## LuNiSn4 (Cmcm), species: O2
DFT (r2SCAN) results
energy given off on taking up O2: 10.78 eV per molecule
mass that the first step takes up as O2: 3.4 %